Calculated properties

| Crystal | System | Theory | Remark | Enthalpy of activation at 298 K (singlet pathway, from separated reactants) [kJ/mol] |
|---|---|---|---|---|
| gas-phase oxidative addition Ir(acac)(CO)2 + N2H4 → Ir(acac)(NH2)2(CO)2 | acac: acetylacetonate | r²SCAN-D4//ωB97X-D3(BJ) | the same calculation in ωB97M-V missed its lab check on activation energies; spin-contaminated | 161.8 |